Computed values

wurtzite AlN in P63mc, Zn on Al's site next to a vacancy of N, net spin 1 μB at charge +1 and 0 μB at charge 0; HISS + one-dimensional multiphonon theory with HSE06 coupling (remark: depends on where the coupling is taken; such values missed their lab check badly, and real capture can be far faster); direct multiphonon capture cross-section at 300 K (hole capture at charge 0) 1.7e-17 cm²
4H-CSi, defect pair of antisite Si on the C sublattice and a vanadium-on-Si substitution, 4H polytype, charge 0, spin 1/2, on the quasi-cubic site of C and the quasi-cubic site of Si, about C1 symmetry, nucleus: C with 3 Si at 1.86 to 1.90 Å and 1 V at 1.90 Å, 1.9 Å from the atom with the most spin; HSE; principal ¹³C hyperfine value (smallest in size) -15.6 MHz; principal ¹³C hyperfine value (middle in size) -17.0 MHz; principal ¹³C hyperfine value (largest in size) -22.4 MHz; core-polarization part of the isotropic ¹³C hyperfine coupling 5.91 MHz
Na/In co-doped rocksalt ZnO with 16.7% Na and 16.7% In on the cation sites, zero stress, one Zn₃₂Na₈In₈O₄₈ special quasirandom structure (SQS); r2SCAN+rVV10 (remark: not checked against measurements); lattice constant a 4.361 Å
GaMe3 adsorbed on GaN(0001), with H on three in four of the top Ga atoms, undissociated, 0.95 molecules/nm²; r2SCAN+rVV10 (remark: the slab has an unscreened polarization field; at best metastable, as a reacted form is lower in r2SCAN+rVV10; a bond of the surface opens); shortest bond from adsorbate C to surface Ga 2.31 Å; shortest bond from adsorbate Ga to surface H 1.73 Å; largest change in Ga-C bond length on adsorption 0.091 Å; largest change in C-H bond length on adsorption 0.014 Å
initially clean GaAs(110) after adsorption of 4.4 O atoms per nm², reaction H2O(g) → O(surface) + H2(g), 1.35 nm² slab cell; rev-vdW-DF2//r2SCAN+rVV10 (remark: r2SCAN+rVV10 missed its lab check on metals; a rebuilt layer, which a real surface needn't reach); mean reaction energy (from zero up to this coverage) -0.08 eV
zinc blende Si₀.₅Ge₀.₅, Ni-on-Si substitution (Ni_Si), an ordered alloy, charge -1, spin 1/2, about Cs symmetry, nucleus: Si with 4 Ge at 2.39 to 2.41 Å, 3.94 Å from the atom with the most spin, mean of 2 alike; HSE (remark: not the lowest state that a search found; not HSE06's ground state); net spin on the atom (in its Voronoi cell) 0.029 electrons; net s spin on the atom (in its PAW sphere) 0.003 electrons; net p spin on the atom (in its PAW sphere) 0.007 electrons; net d spin on the atom (in its PAW sphere) 0.001 electrons
hydroxylated monoclinic ZrO₂(001) with 7.5 bridging OH per nm², etch step *Zr + *OH + HF(g) + HF(g) → *Zr-F + HF(g) + H2O(g) (HF turning OH into H2O, with a second HF as the proton's relay), A_cell = 1.07 nm²; RPBE//r2SCAN+rVV10 (remark: not checked against measurements); co-adsorption energy of both molecules before reaction (negative if bound) -0.56 eV; reaction energy (from the separated reactants to the separated products) -0.29 eV; reaction energy (from the separated reactants to the separated products, at the best site found) -0.59 eV; reaction energy (from the separated reactants to the adsorbed products, before desorption) -1.03 eV
In-substituted wurtzite GaN (8.33% cation-site substitution), (0001) film, ε_xx = ε_yy = -3%, single SQS cell (Ga₄₄In₄N₄₈), lowest unconstrained switching pathway found, 48 f.u. switched; r2SCAN+rVV10; volume per cation site (at the transition state) 22.80 Å³; c/a ratio (at the transition state) 1.750; theoretical band gap (at the transition state) 2.12 eV
ordered Mg₀.₅Zn₀.₅O in Pmc2₁, Ni-on-Zn substitution (Ni_Zn), atomically ordered alloy; DD-RSH-CAM (remark: this charge state isn't settled); distance from the Ni atom to its nearest neighbour, O (charge +4) 1.81 Å; displacement of the Ni atom from the lattice site (charge +4) 0.20 Å; distance from the Ni atom to its nearest neighbour, O (charge +2) 1.85 Å; displacement of the Ni atom from the lattice site (charge +2) 0.02 Å; distance from the Ni atom to its nearest neighbour, O (charge +1) 1.85 Å; displacement of the Ni atom from the lattice site (charge +1) 0.00 Å
Al₃N₄Y in Cm, vanadium-on-Al substitution, atomically ordered alloy, substitution at the 2a Wyckoff site, 4 neighbouring N atoms, average site–N distance 1.95 Å; r2SCAN with HSE06 band edges (remark: such peaks were too low in GaN; this method missed its lab check on levels); emission peak if radiative (electron capture at charge +2) 1.42 eV
parallel bilayer of CdI2-type PbBr2 sliding from AbC AbC to AbC BcA stacking, stacking notation starts at the bottom, capitals mark anions; rev-vdW-DF2 (remark: not checked against measurements; sensitive to the choice of valence shells); interlayer binding energy (in AbC AbC stacking) 10.80 meV/Å²; sliding barrier (out of AbC AbC stacking) 20.72 meV per unit cell; sliding barrier per area (out of AbC AbC stacking) 1.251 meV/Å²; sliding barrier (out of AbC BcA stacking) 18.85 meV per unit cell; peak interlayer shear stress (out of AbC AbC stacking) 256 MPa
W2C in P-31m, interstitial Au; PBEsol on r2SCAN geometries (remark: not checked against measurements); solution energy (against bulk Au) 5.92 eV
amorphous InZnO_x (In/Zn = 1/1), O atom (bonded to 3 In; 3.80 Å from the defect) at an O vacancy with one H 2.2 Å away (charge -1; as H on metal; the missing O was bonded to 2 In and 1 Zn; the metals nearest to the vacant site are In at 1.6 Å, In at 1.8 Å, Zn at 2.3 Å, In at 3.2 Å and In at 3.3 Å); HSE06 on r2SCAN geometries (remark: such values missed their lab check; a learned potential made the glass; the structure isn't a minimum in HSE06; it may ionize in a larger cell; metals trap two of the electrons, and in HSE06 such forms are almost never as stable as charge +1); quadrupole coupling C_Q of ¹⁷O 5.77 MHz
cubic diamond (C), Mg–vacancy pair (Mg_C–V_C), charge -2, spin 1, about D3d symmetry, nucleus: C with 4 C at 1.53 to 1.55 Å, 2.42 Å from the atom with the most spin, mean of 12 alike; r2SCAN on HSE06 geometries (remark: in a test radical the isotropic part was over 25% off the all-electron value); isotropic ¹³C hyperfine coupling a 6.26 MHz; axial ¹³C hyperfine coupling b (A∥ = a + 2b) 1.25 MHz
OZn, Se-on-O substitution (Se_O), total magnetization (μB): 1 for q = +1, 0 for q = 0; HISS (remark: such values missed their lab check); relaxation energy (charge +1, from the geometry of charge 0) 0.65 eV; Huang Rhys factor (charge +1, from the geometry of charge 0) 22; effective phonon energy (charge +1, along the +1/0 configuration coordinate) 24 meV; relaxation energy (charge 0, from the geometry of charge +1) 0.77 eV; Huang Rhys factor (charge 0, from the geometry of charge +1) 22; effective phonon energy (charge 0, along the +1/0 configuration coordinate) 29 meV
oxygen vacancy in amorphous indium–zinc oxide (In:Zn atomic ratio 5:1), averaged over sites; HISS + transition-state theory with r2SCAN prefactors (remark: a learned potential made the glass; not checked against measurements; leaves out hops that are too fast for the theory, which lowers the mean); log10 of the lowest-barrier hop's rate per second (charge +2, the vacancy moves, at 250 °C) 6.9; log10 of the lowest-barrier hop's rate per second (charge +2, the vacancy moves, at 400 °C) 8.3